Calculated properties

When an In atom (bonded to 5 O; 2.68 Å from the defect) at an O vacancy holding two H (charge +2; as one H on metal and a hydroxyl; the missing O was bonded to 1 In, 1 Ga and 1 Zn; nearest metals Zn at 1.9 Å, In at 2.1 Å, Ga at 2.7 Å, Zn at 3.4 Å and Zn at 3.4 Å) in a-InGaZnO4 (low density, 5.53 g/cc) is calculated with r2SCAN (remark: such values missed their lab check, which had only other elements; a learned potential made the glass), the indium-115 quadrupolar coupling C_Q is 386 MHz and the quadrupole asymmetry parameter η is 0.59.
We ran HSE06 on r2SCAN geometries on an In atom (bonded to 5 O at 2.08 to 2.23 Å) in In2O3 in the amorphous state (melt-quench model no. 3, without defects) (remark: such values missed their lab check, which had only other elements; a learned potential made the glass) and found that its indium-115 quadrupolar coupling C_Q is -156 MHz.
When an In atom (bonded to 6 O at 2.05 to 2.54 Å) in amorphous In-Ga oxide (In:Ga = 1:1) (defect-free, quenched sample 1) is calculated with r2SCAN with semicore states (remark: such values missed their lab check, which had only other elements; a learned potential made the glass), the indium-115 quadrupolar coupling C_Q is 324 MHz.
We ran LAK on r2SCAN geometries on an In atom (bonded to 5 O at 2.03 to 2.18 Å) in amorphous InGaZnO_x (In/Ga/Zn molar ratio 5/1/6) (melt-quench model no. 4, without defects) (remark: such values missed their lab check, which had only other elements; a learned potential made the glass) and found that its indium-115 quadrupolar coupling C_Q is 113 MHz.
When an In atom (bonded to 5 O and 1 H; to 6 O without the defect; 2.29 Å from the defect) at an O vacancy holding one H (charge +1; as H on metal; the missing O was bonded to 2 In and 1 Ga; nearest metals In at 2.0 Å, In at 2.4 Å, Ga at 2.4 Å, Ga at 3.2 Å and Zn at 3.5 Å) in amorphous InGaZnO_x (In/Ga/Zn molar ratio 3/1/2) is calculated with r2SCAN (remark: such values missed their lab check, which had only other elements; a learned potential made the glass), the indium-115 quadrupolar coupling C_Q is -234 MHz and the quadrupole asymmetry parameter η is 0.60.
When an In atom (bonded to 5 O; 3.01 Å from the defect) at interstitial H (charge +1; as a hydroxyl; nearest metals Zn at 2.5 Å, In at 2.6 Å, Ga at 2.6 Å, In at 2.7 Å and In at 3.0 Å) in amorphous In-Ga-Zn oxide (In:Ga:Zn = 4:1:1) is calculated with HSE06 on r2SCAN geometries (remark: such values missed their lab check, which had only other elements; a learned potential made the glass), the indium-115 quadrupolar coupling C_Q is -304 MHz.
We ran HSE06 on r2SCAN geometries on an In atom (bonded to 6 O; 3.57 Å from the defect) at interstitial H (charge -1; as H on metal; nearest metals In at 1.9 Å, In at 2.0 Å, Ga at 3.0 Å, In at 3.1 Å and In at 3.4 Å) in amorphous In-Ga oxide (In:Ga = 3:1) (remark: such values missed their lab check, which had only other elements; a learned potential made the glass; usually not the lowest form at this charge; includes a lasting rearrangement of the glass) and found that its indium-115 quadrupolar coupling C_Q is -268 MHz.
When an In atom (bonded to 6 O; 3.89 Å from the defect) at an O vacancy holding two H (charge 0; as two H on metals; the missing O was bonded to 2 In and 1 Zn; nearest metals In at 2.1 Å, In at 2.1 Å, Zn at 2.2 Å, In at 3.2 Å and Zn at 3.2 Å) in amorphous InGaZnO_x (In/Ga/Zn molar ratio 5/1/3) is calculated with LAK on r2SCAN geometries (remark: such values missed their lab check, which had only other elements; a learned potential made the glass), the indium-115 quadrupolar coupling C_Q is 160 MHz.
We ran r2SCAN on an In atom (bonded to 6 O; 2.39 Å from the defect) at an O vacancy (charge +2; the missing O was bonded to 2 In and 1 Ga; nearest metals Ga at 2.1 Å, In at 2.4 Å, In at 2.7 Å, Ga at 3.0 Å and Ga at 3.4 Å) in amorphous In-Ga oxide (In:Ga = 1:2) (remark: such values missed their lab check, which had only other elements; a learned potential made the glass) and found that its indium-115 quadrupolar coupling C_Q is -192 MHz and its quadrupole asymmetry parameter η is 0.45.
When an In atom (bonded to 5 O; 3.04 Å from the defect) at an O vacancy holding one H (charge +1; as H on metal; the missing O was bonded to 3 Ga; nearest metals Ga at 1.9 Å, Ga at 2.1 Å, Ga at 2.3 Å, In at 3.0 Å and Ga at 3.4 Å) in amorphous indium gallium oxide with an atomic In:Ga ratio of 1:5 is calculated with HSE06 on r2SCAN geometries (remark: such values missed their lab check, which had only other elements; a learned potential made the glass), the indium-115 quadrupolar coupling C_Q is -181 MHz.
When an In atom (bonded to 5 O; to 6 O without the defect; 2.31 Å from the defect) at an O vacancy (charge 0; the missing O was bonded to 3 In; nearest metals In at 1.7 Å, In at 1.9 Å, In at 2.3 Å, In at 3.1 Å and Ga at 3.3 Å) in amorphous InGaZnO_x (In/Ga/Zn molar ratio 2/1/1) is calculated with LAK on r2SCAN geometries (remark: such values missed their lab check, which had only other elements; a learned potential made the glass), the indium-115 quadrupolar coupling C_Q is 177 MHz.
We ran LAK on r2SCAN geometries on an In atom (bonded to 6 O at 2.11 to 2.38 Å) in amorphous InGaZnO_x (In/Ga/Zn molar ratio 2/1/2) (melt-quench model no. 2, without defects) (remark: such values missed their lab check, which had only other elements; a learned potential made the glass) and found that its indium-115 quadrupolar coupling C_Q is 144 MHz.
We ran HSE06 on r2SCAN geometries on an In atom (bonded to 5 O; 3.60 Å from the defect) at an O vacancy (charge 0; the missing O was bonded to 3 In and 1 Zn; nearest metals In at 2.0 Å, In at 2.0 Å, In at 2.7 Å, Zn at 2.7 Å and Zn at 2.9 Å) in amorphous In-Zn oxide (In:Zn = 1:3) (remark: such values missed their lab check, which had only other elements; a learned potential made the glass; it may ionize in a larger cell) and found that its indium-115 quadrupolar coupling C_Q is 258 MHz.
When an In atom (bonded to 6 O; 2.81 Å from the defect) at an O vacancy holding two H (charge +2; as one H on metal and a hydroxyl; the missing O was bonded to 2 In and 2 Zn; nearest metals Zn at 2.0 Å, In at 2.1 Å, In at 2.6 Å, Zn at 3.0 Å and Zn at 3.0 Å) in amorphous indium zinc oxide with an atomic In:Zn ratio of 1:2 is calculated with HSE06 on r2SCAN geometries (remark: such values missed their lab check, which had only other elements; a learned potential made the glass), the indium-115 quadrupolar coupling C_Q is -300 MHz.
When an In atom (neighbours O at 2.07, 2.22, 2.25, 2.26 and 2.31 Å; H at 1.88 Å; nearest metal Ga at 2.97 Å; 1.88 Å from the defect) at an O vacancy holding one H (charge -1; as H on metal; the missing O was bonded to 2 In and 1 Ga; nearest metals Ga at 1.6 Å, In at 1.9 Å, In at 2.3 Å, In at 3.2 Å and Zn at 3.3 Å) in amorphous In-Ga-Zn oxide (In:Ga:Zn = 1:2:1) is calculated with LAK on r2SCAN geometries (remark: such values missed their lab check, which had only other elements; a learned potential made the glass; metals trap two of the electrons, and in HSE06 such forms are almost never as stable as charge +1), the indium-115 quadrupolar coupling C_Q is -187 MHz and the quadrupole asymmetry parameter η is 0.66.
We ran r2SCAN on an In atom (bonded to 5 O at 2.01 to 2.30 Å) in amorphous InGaZnO_x (In/Ga/Zn molar ratio 10/1/1) (melt-quench model no. 3, without defects) (remark: such values missed their lab check, which had only other elements; a learned potential made the glass) and found that its indium-115 quadrupolar coupling C_Q is -339 MHz and its quadrupole asymmetry parameter η is 0.60.
We ran r2SCAN on an In atom (bonded to 5 O; 3.11 Å from the defect) at interstitial H (charge -1; as a hydroxyl; nearest metals Ga at 2.4 Å, In at 2.6 Å, In at 2.6 Å, Ga at 2.8 Å and In at 2.9 Å) in amorphous In-Ga oxide (In:Ga = 2:1) (remark: such values missed their lab check, which had only other elements; a learned potential made the glass; metals trap two of the electrons, and in HSE06 such forms are almost never as stable as charge +1) and found that its indium-115 quadrupolar coupling C_Q is 111 MHz and its quadrupole asymmetry parameter η is 0.81.
We ran r2SCAN on an In atom (bonded to 5 O; 3.07 Å from the defect) at interstitial H (charge +1; as a hydroxyl; nearest metals In at 2.4 Å, In at 2.6 Å, Ga at 2.7 Å, In at 3.1 Å and In at 3.3 Å) in amorphous InGaZnO_x (In/Ga/Zn molar ratio 2/2/1) (remark: such values missed their lab check, which had only other elements; a learned potential made the glass; includes a lasting rearrangement of the glass) and found that its indium-115 quadrupolar coupling C_Q is -183 MHz and its quadrupole asymmetry parameter η is 0.61.
When an In atom (bonded to 5 O; 3.54 Å from the defect) at an O vacancy holding one H (charge -1; as H on metal; the missing O was bonded to 1 In and 2 Ga; nearest metals Ga at 1.5 Å, Ga at 1.7 Å, In at 2.7 Å, Zn at 3.1 Å and In at 3.5 Å) in amorphous InGaZnO_x (In/Ga/Zn molar ratio 1/3/2) is calculated with LAK on r2SCAN geometries (remark: such values missed their lab check, which had only other elements; a learned potential made the glass; metals trap two of the electrons, and in HSE06 such forms are almost never as stable as charge +1), the indium-115 quadrupolar coupling C_Q is -211 MHz.
When an In atom (bonded to 6 O; 3.83 Å from the defect) at an O vacancy holding one H (charge -1; as H on metal; the missing O was bonded to 1 In, 1 Ga and 2 Zn; nearest metals In at 1.4 Å, In at 2.1 Å, In at 2.1 Å, Zn at 3.0 Å and Ga at 3.4 Å) in amorphous InGaZnO_x (In/Ga/Zn molar ratio 4/2/3) is calculated with LAK on r2SCAN geometries (remark: such values missed their lab check, which had only other elements; a learned potential made the glass; metals trap two of the electrons, and in HSE06 such forms are almost never as stable as charge +1), the indium-115 quadrupolar coupling C_Q is -271 MHz.
When an In atom (bonded to 5 O; 2.09 Å from the defect) at an O vacancy (charge +2; the missing O was bonded to 2 In and 1 Zn; nearest metals In at 2.1 Å, Zn at 2.2 Å, In at 2.3 Å, Zn at 2.9 Å and In at 2.9 Å) in amorphous indium zinc oxide with an atomic In:Zn ratio of 1:1 is calculated with HSE06 on r2SCAN geometries (remark: such values missed their lab check, which had only other elements; a learned potential made the glass; the sign means little, as η is near 1), the indium-115 quadrupolar coupling C_Q is 271 MHz.
When an In atom (bonded to 6 O at 2.11 to 2.26 Å) in amorphous indium zinc oxide with an atomic In:Zn ratio of 2:1 (melt-quench model no. 2, without defects) is calculated with r2SCAN (remark: such values missed their lab check, which had only other elements; a learned potential made the glass), the indium-115 quadrupolar coupling C_Q is 159 MHz and the quadrupole asymmetry parameter η is 0.88.
When an In atom (bonded to 6 O at 2.06 to 2.33 Å) in amorphous indium zinc oxide with an atomic In:Zn ratio of 5:1 (melt-quench model no. 2, without defects) is calculated with LAK on r2SCAN geometries (remark: such values missed their lab check, which had only other elements; a learned potential made the glass), the indium-115 quadrupolar coupling C_Q is 219 MHz.
When an In atom (bonded to 6 O; 2.06 Å from the defect) at an O vacancy (charge +2; the missing O was bonded to 3 In and 1 Ga; nearest metals In at 2.1 Å, In at 2.5 Å, In at 2.5 Å, Ga at 2.8 Å and Ga at 3.7 Å) in amorphous InGaZnO_x (In/Ga/Zn molar ratio 3/2/1) is calculated with r2SCAN (remark: such values missed their lab check, which had only other elements; a learned potential made the glass), the indium-115 quadrupolar coupling C_Q is -238 MHz and the quadrupole asymmetry parameter η is 0.40.